Calculated properties

r2SCAN+rVV10 gives Y4Cu2AuSb8 [I-42m] a shear modulus of 30 GPa and a Young's modulus of 79 GPa.
r2SCAN+U gives BiFeO$_{3}$ [#148] a magnetic moment of 0.00 μB per atom. Experimentally, BiFeO3 (perovskite) has a saturation moment per atom of 0.01 μB (in a saturating field, 5 K, weak ferromagnetism of canted antiferromagnet, epitaxial film, SQUID magnetometry).
r2SCAN meta-GGA predicts that Th$_{3}$Ge$_{2}$ [#127] has a formation energy of -0.75 eV per atom.
r2SCAN meta-GGA gives ZrCoGa [Imma] a largest atomic moment of 1.66 μB, a magnetisation of 0.00 T, a size of the spin polarisation at Fermi level of 0.00 % and a lead of parallel spins over the best other order of -17 meV per magnetic atom.
r2SCAN meta-GGA gives KMgAs [P4/nmm] a formation energy of -0.85 eV per atom.
r2SCAN meta-GGA gives MnFeGa$_{2}$ (111) [#139] a surface energy of 1.47 J/m².
the study of adsorption in HSE06+D4 (starting from r2SCAN's structures) gives ordered W$_{0.75}$Mo$_{0.25}$ (110) [#225] an adsorption energy of O by HSE06+D4 of -1.94 eV, an adsorption energy of N by HSE06+D4 of -2.37 eV and an adsorption energy of N less that of O by HSE06+D4 of -0.42 eV.
r2SCAN meta-GGA predicts that Ag$_{2}$CdSiTe$_{3}$Se [#8] has a density of 5.66 g/cm³, an energy above competing phases of 36 meV/atom and a cohesive energy of 2.87 eV/atom.
r2SCAN, of the electrons alone, at long wavelengths gives BaBe2Si2O7 [Pmn21] a birefringence of 0.011 and a refractive index of 1.703. Experiment gives BaBe2Si2O7 (barylite) a size of the birefringence of 0.013 (single crystal). Experiment gives BaBe2Si2O7 (barylite, orthorhombic) a refractive index of 1.7 (at 589 nm, single value).
HSE06 hybrid DFT gives LiUO$_{3}$ [#161] a theoretical least direct gap of 3.72 eV.
r2SCAN meta-GGA gives Hf3TiO8 [P-1] an electronic permittivity by r2SCAN of 5.04.
r2SCAN meta-GGA gives Ga$_{4}$GeS$_{4}$ (210) [#205] a surface energy of 0.71 J/m².